tetragonal SnAuCu (I4/mmm), (001) slab, slab thickness = 19.2 Å; PBEsol; work function 4.62 eV
copper monoxide, (101) film, thickness ≈ 8 Å, S substituted for the outermost O; PBE+D4; density of states within about 0.2 eV of the Fermi level 0.403 states/eV per atom; spin polarisation near the Fermi level 4.79 %; largest spin moment on one atom 0.349 μB
CrVBr3Cl3, sheet; PBEsol; formation energy -1.09 eV/atom
tetragonal RuHfCaSrO6 (I-4); PBEsol; density of states within about 0.4 eV of the Fermi level 0.299 states/eV per atom; spin polarisation near the Fermi level -68.20 %; largest spin moment on one atom 1.058 μB
tetragonal AlB3N4 (P-4m2), B-site Hg (Hg_B) (site 2 of 2), Hg doping level: 16.7%; PBE+D3(BJ) (remark: doubtful: the moment doesn't fit the electron count, so bands are partly filled on this k-mesh); net spin moment of the cell 0.566 μB; largest spin moment on one atom 0.128 μB
monoclinic SnPb4Te4S (C2/m); PBEsol; mean distance from Te to its 6 nearest neighbours 3.193 Å; mean distance from S to its 6 nearest neighbours 3.002 Å
WTiTe4 (P-6m2), Br substituting for Te (next to 3 W), 1 in 16; MACE-MPA-0 (machine-learned potential) (remark: doubtful: it includes the strain energy of another functional's geometry); substitution energy 0.43 eV
In2Al3As2Sb3 (Cm), neutral Al vacancy (site 1 of 3), 30-atom cell; r2SCAN; mean outward shift of the defect site's first shell of neighbours -0.212 Å; largest shift of a host atom 0.338 Å
monoclinic Sn3TiS7Se (Cm), sheet, number of layers: 2; HSE06; ionization potential 7.05 eV
monoclinic In2S2Se (C2), (100) slab, slab thickness = 9.9 Å; PBEsol+D3(BJ); ionization potential 5.95 eV
orthorhombic VScTe10 (Amm2), sheet, 1 layer thick; PBE+D3(BJ) (remark: doubtful); work function 4.68 eV
GeSb2SeTe3, sheet; r2SCAN (remark: doubtful); electron affinity 5.24 eV